Calculated properties

CH₃CH₂CH₂CH₂* dissociation to CH₃CH₂CH₂CH* + H* at the (101̄5) surface of ruthenium
functional: rev-vdW-DF2
C–H distance in the transition state, breaking bond: 1.62 Å
abs(ν_imag) at the TS, rigid slab: 852 cm-1
q_Bader(ads) at the TS: -0.30 e
ΔZPE‡ (forward): -0.10 eV